bond scission in Ta(CH₃O)₂* to give Ta(CH₃O)* and CH₃O* on the N-terminated ε-TaN(101̄1) slab
functional: RPBE//rev-vdW-DF2
remark: this method puts whole depositions too far uphill
ΔE_rxn (species adsorbed separately): 0.02 eV

SiI4 adsorbed on Ni-terminated δ-Ni2Si(100) (axes b < a < c)
functional: RPBE//rev-vdW-DF2
remark: the same calculation in rev-vdW-DF2 missed its lab check on binding energies; some starts fell apart, so it may be short-lived
harmonic Gibbs free energy of adsorption at 10 Pa and 200 °C: 0.71 eV
harmonic Gibbs free energy of adsorption at 10 Pa and 300 °C: 0.97 eV
harmonic Gibbs free energy of adsorption at 10 Pa and 400 °C: 1.24 eV

amorphous InGaZnO_x (In/Ga/Zn molar ratio 4/1/1), In atom (bonded to 5 O; 3.90 Å from the defect) at an O vacancy (charge +2; the missing O was bonded to 3 In and 1 Zn; nearest metals In at 2.4 Å, In at 2.6 Å, Zn at 2.6 Å, In at 2.7 Å and In at 3.3 Å)
functional: LAK on r2SCAN geometries
remark: such values missed their lab check, which had only other elements; a learned potential made the glass; the sign means little, as η is near 1
¹¹⁵In quadrupolar coupling constant C_Q: -141 MHz

Mo(110) slab with a p(2×1) array of O adatoms in threefold-coordinated hollows (½ monolayer), Mo atom (in Cl4Mo; bonded to 4 Cl, and to 2 O of the surface) of reacted MoCl5 (split into Cl4Mo (on Mo and O) and Cl (on Mo)), coverage 0.89 per nm²
functional: RPBE ΔSCF on r2SCAN+rVV10 geometries
remark: not checked against measurements; other products may be lower; about the mean of a spin-split line; less sure for a transition metal in a compound
Mo 3d5/2 chemical shift ΔE_B referenced to Mo with 6 C neighbours in hexacarbonylmolybdenum vapour after adding the work function of the surface without the adsorbate: -1.09 eV

gas-phase dissociation ZrCl2(OEt)⁻ → ZrCl2⁻ + OEt
functional: ωB97M-V//ωB97X-D3(BJ)
remark: not checked against measurements; a structure keeps a stray imaginary mode
dissociation energy D_0: 4.62 eV

La₄B₄Cl₅ [#12], r2SCAN structure, axes b < c < a
functional: r2SCAN + Boltzmann transport with a constant relaxation time
remark: this method missed its lab check on Hall coefficients for a constant mean free path; may not be converged; so anisotropic that a polycrystal's value can lie far from the mean; numerically unsure, as it hardly conducts in one direction
directional mean of the ordinary Hall coefficient for ω_cτ ≪ 1 at 295 K (R_H < 0 for electrons): 65.7 ×10⁻¹⁰ m³/C

OH-terminated amorphous Al₂O₃ (7.2 OH nm⁻²), reaction [C4H4N]* + MoCl5 → Cl* + [C4H4N]MoCl4 at a full inhibitor layer of pyrrole (bound by pyrrole + OH* → C4H4N* + H2O; 2.7 per nm²), less one molecule per cell,, 1.11 nm² cell
functional: optB88-vdW//r2SCAN+rVV10
remark: not checked against measurements; one patch of a glass that a learned potential made; the slab has a lower form
E(separated products) − E(separated reactants): -0.02 eV

LaMgCu₂ [#194], r2SCAN structure
functional: r2SCAN + spin-orbit coupling + Boltzmann transport with a constant mean free path
remark: not checked against measurements
orbital contribution to the transverse MR ratio (3-axis avg., B·λ = 100 T·nm): 1.8 %
orbital contribution to the transverse MR ratio (3-axis avg., B·λ = 1000 T·nm): 46 %
orbital Δρ/ρ (B ∥ I, three-axis average, Bℓ = 100 T nm): 0.45 %
orbital Δρ/ρ (B ∥ I, three-axis average, Bℓ = 1000 T nm): 9.5 %